Computed values

Q: What does r²SCAN+rVV10 give for a neutral Te-site vacancy in Be4CdTe5 in No. 82?
A: The total magnetic moment difference (cell with one vacancy minus perfect cell) is 0.00 μ_B.

Task: estimate the r2SCAN meta-GGA result for a neutral C-site vacancy in C3Mo2Sm2 in No. 12 (remark: 4f moments left out).
Answer: total magnetic moment difference (cell with one vacancy minus perfect cell) 0.00 μ_B